[r²SCAN+rVV10] (010)-oriented 180° domain boundary in polar orthorhombic Hf₀.₅Zr₀.₅O₂, space group Pca2_1, with the tetragonal pattern kept and the polar layers in register, cations ordered in planes that alternate along b: mean bond length of Hf (inside a domain) = 2.144 Å, mean bond length of Zr (inside a domain) = 2.160 Å, mean bond length of Hf (at the wall) = 2.158 Å, mean bond length of Zr (at the wall) = 2.182 Å, mean bond length of Zr (at the moving wall's transition state) = 2.178 Å, mean bond length of Hf (at the moving wall's transition state) = 2.178 Å
[RPBE//PBE0-D3(BJ)] gas-phase reaction TaH3Cp2 → TaH3Cp + Cp (remark: not checked against measurements): reaction enthalpy at 298 K = 378.6 kJ/mol
[r²SCAN-D4/SMD//B3LYP-D4 with no outer waters and a literature proton hydration energy] aqueous protolytic equilibrium [Co(HO₂)(H₂O)₅]²⁺ ⇄ [Co(O₂)(H₂O)₅]⁺ + H⁺, ligand, in any protonation state: peroxide (remark: the same calculation in ωB97M-V/SMD missed its lab check; the method's mean absolute error on like measurements is 4.0 log units; a ligand is largely a radical, so the oxidation state is only formal): pKa at 25 °C = -3.1
[r²SCAN+rVV10] parallel bilayer of BN with its upper layer shifted 1/6 of the cell's long diagonal from Ab Ab stacking, at +2% biaxial strain, sites lettered from the bottom, anions in capitals, Ab Bc is at 1/3 (remark: not checked against measurements): energy relative to Ab Bc stacking = 16.82 meV per unit cell, interlayer spacing between the facing atomic planes = 3.451 Å, electrostatic potential step (vacuum above minus below) = 29.5 mV
[HSE06 on r²SCAN geometries] aluminum nitride in F4̄3m, (111) coherent twin boundary, twinned by rotation, polarity preserved: step in an electron's potential energy across the fault (going towards the cation face) = 0.248 eV
[rev-vdW-DF2] the reaction CH3NH* → CH2NH* + H* on Ni-terminated δ-Ni2Si(100) (axes b < a < c) (remark: this method missed its lab check): activation barrier from the adsorbed reactant = 0.92 eV
[harmonic transition-state theory on optB88-vdW//rev-vdW-DF2] formation of Ru(acac)* and acac* from Ru(acac)2* on Ru(0001), acac: acetylacetonate (remark: the same calculation in rev-vdW-DF2 missed its lab check on barriers): log10 of the forward rate constant in s⁻¹ (200 °C) = 5.3, log10 of the forward rate constant in s⁻¹ (300 °C) = 6.8, log10 of the forward rate constant in s⁻¹ (400 °C) = 7.8, log10 of the backward rate constant in s⁻¹ (300 °C, per site at unit coverages) = 5.4
[rev-vdW-DF2//r²SCAN+rVV10] a-TiO₂ slab with 4.1 surface OH per nm², MoCl5 adsorbed on a full inhibitor layer of aniline (bound by aniline + OH* → C6H6N* + H2O; 2.7 per nm²), less one molecule per cell,, lateral cell area: 1.46 nm² (remark: not checked against measurements; one patch of a glass that a learned potential made): molecular adsorption energy (negative if bound) = -1.55 eV
[HSE06 on r²SCAN+rVV10 geometries] 5-layer stack of MoS2 in AbA BcB CbC AcA CaC stacking, stacking listed bottom to top, anions in uppercase (remark: not checked against measurements): theoretical band gap = 1.51 eV
[r2SCAN] Σ11 (441)/(-2-25)[1-10] asymmetric tilt grain boundary in fcc Ir (remark: this method missed its lab check): grain boundary energy = 1.451 J/m², excess volume per area = 0.26 Å
[RPBE on rev-vdW-DF2 geometries] single Bi adatom on a free-standing pristine 1H-TaS₂ monolayer (remark: not checked against measurements): barrier to pass through the sheet from where it lands = 5.71 eV
[HISS] silicon, N interstitial, spin magnetic moments of 1 and 0 μB in charge states 0 and -1, respectively, metastable in charge state -1 (remark: such values missed their lab check): relaxation energy (charge 0, from the geometry of charge -1) = 0.29 eV, Huang Rhys factor (charge 0, from the geometry of charge -1) = 14, effective phonon energy (charge 0, along the 0/-1 configuration coordinate) = 21 meV, relaxation energy (charge -1, from the geometry of charge 0) = 0.16 eV, Huang Rhys factor (charge -1, from the geometry of charge 0) = 9.6, effective phonon energy (charge -1, along the 0/-1 configuration coordinate) = 17 meV
[harmonic transition-state theory on rev-vdW-DF2] CHNH₂* dissociation into NH₂* and CH* on Mo(111) (remark: this method missed its lab check on barriers): log10 of the forward rate constant in s⁻¹ (200 °C) = 8.7, log10 of the forward rate constant in s⁻¹ (300 °C) = 9.5, log10 of the forward rate constant in s⁻¹ (400 °C) = 10.1, log10 of the backward rate constant in s⁻¹ (300 °C, per site at unit coverages) = -2.7
[rev-vdW-DF2] CH₃N(C)CH₂CH₂N adsorbed on NiAl(110) exposing both Al and Ni atoms: net Bader charge on the adsorbate = -1.93 e, work function change on adsorption (one adsorbate per 0.94 nm²) = -1.20 eV, highest harmonic wavenumber of the adsorbate = 3038 cm-1
[HSE06] quartz (silica) in P3₂21, Pt interstitial, charge -1, spin 1/2, about C1 symmetry, nucleus: O with 2 Si at 1.61 Å, 2.81 Å from the atom with the most spin (remark: this charge is never the stable one): principal ¹⁷O hyperfine value (smallest in size) = -7.84 MHz, principal ¹⁷O hyperfine value (middle in size) = -8.00 MHz, principal ¹⁷O hyperfine value (largest in size) = -11.7 MHz, core-polarization part of the isotropic ¹⁷O hyperfine coupling = 0.61 MHz
[HSE06] alpha-alumina in R3̄c, Ir interstitial, spin magnetic moments of 0 and 1 μB in charge states +3 and +2, respectively, metastable in charge state +3 (remark: the same atoms are lower as another defect): mass-weighted displacement ΔQ between the charge states (+3/+2) = 1.83 amu^½ Å, largest displacement of an atom between the charge states (+3/+2) = 0.22 Å
[ωB97M-V//ωB97X-D3(BJ)] gas-phase dissociation Mo(NtBu)2Br2 → Mo(NtBu)Br2 + NtBu (remark: not checked against measurements; the double hybrid and the other functionals disagree): bond dissociation energy at 0 K = 4.19 eV
[DD-r²SCAN + one-dimensional multiphonon theory with HSE06 coupling] β-gallium oxide in C2/m, native Ga interstitial, total magnetization (μB): 1 for q = +2, 0 for q = +1 (remark: one charge is never the lowest (negative U); from an extrapolated curve; near or past the s-wave limit, so it only shows fast capture; such values missed their lab check badly, and real capture can be far faster): direct multiphonon capture cross-section at 300 K (electron capture at charge +2) = 9.3e-12 cm²
[r2SCAN] ferroelectric orthorhombic zirconia, N incorporated on the O sublattice, Wyckoff 4a site, coordinated by 3 Zr and 1 O, mean neighbour distance 2.23 Å: distance from the N atom to its nearest neighbour, O (charge +5) = 1.29 Å, displacement of the N atom from the lattice site (charge +5) = 1.88 Å
[r²SCAN with half a core hole] amorphous In-Ga-O with In:Ga = 3:1, O atom (of a hydroxyl; neighbours In at 2.18 Å (which has 5 O), In at 2.25 Å (5 O), In at 2.29 Å (6 O); H at 1.007 Å; 1.01 Å from the defect) at interstitial H (charge +1; as a hydroxyl; nearest metals In at 2.5 Å, In at 2.7 Å, In at 2.7 Å, Ga at 2.8 Å and Ga at 2.9 Å), 1 eV smearing, energy calibration from the experimental ZnO peak position (remark: such values missed their lab check; a learned potential made the glass; includes a lasting rearrangement of the glass): onset of the O K-edge absorption (where the cross-section reaches 0.25 Mb) = 533.17 eV, centroid of the O K-edge absorption (over 528 to 548 eV) = 539.98 eV, peak energy of the O K-edge absorption (1st of 3 peaks) = 537.9 eV, peak energy of the O K-edge absorption (2nd of 3 peaks) = 540.5 eV, peak energy of the O K-edge absorption (3rd of 3 peaks) = 547.2 eV
[r2SCAN] amorphous InGaZnO4, O atom (bonded to 4 Zn; 2.89 Å from the defect) at an O vacancy (charge 0; the missing O was bonded to 1 Ga and 2 Zn; nearest metals Zn at 1.6 Å, Ga at 1.7 Å, Zn at 1.8 Å, Zn at 2.7 Å and Zn at 3.3 Å) (remark: such values missed their lab check; a learned potential made the glass): quadrupole coupling C_Q of ¹⁷O = -1.46 MHz, field-gradient asymmetry η = 0.14
[ωB97M-V without VV10//ωB97X-D3(BJ)] gaseous SiMe3(OEt), name: ethoxytrimethylsilane: dipole moment = 0.96 D
[DLPNO-CCSD(T)/CBS//B3LYP-D4 plus ωB97M-V/SMD solvation] Si–N bond-breaking reaction between NH₃ and Si(NH₂)₂F-NHSiH₃ (silicon nitride in the cluster approximation) under aqueous conditions, 3 extra explicit H2O, [etchant] = 1 M, associative pathway (remark: this method missed its lab check; the vibrations don't confirm a saddle): Gibbs energy of the first transition state relative to the separated reactants (Si-O forms and H transfer, 25 °C) = 52.3 kJ/mol
[LDA on r²SCAN+rVV10 geometries] short-circuited SrRuO₃/PbTiO₃/SrRuO₃ (001) capacitor with a tetragonal P4mm film and SrO-terminated electrodes, 17 cation planes thick, ending in TiO2, cubic perovskite SrRuO3 strained to fit the film, abrupt single-domain model, with Zr in place of all the outermost cations at its top interface, at the bottom electrode (remark: the same calculation in r2SCAN+rVV10 missed its lab check; sensitive to spin; a band edge is near the Fermi level in r2SCAN+rVV10, so carriers may spill into the film; carriers spilled into the film in r2SCAN+rVV10, so barriers and fields reflect a pinned band edge, not the interface; includes any change in the interface's bonding): change in the electron barrier on polarization switching (pointing away from the electrode minus toward it) = 1.66 eV